First-principles data

PBEsol run on Zn2Pd5Mg [No. 139], neutral Zn_Mg defect, 32-atom cell, from the pure elements finished: E_form = 0.66 eV
PET-MAD-S 1.6 (machine-learned potential) run on Mo2Nb2Ta3P7 [No. 156], neutral V_P defect (site 6 of 7), 42-atom cell, from the pure elements finished: E_form = 3.88 eV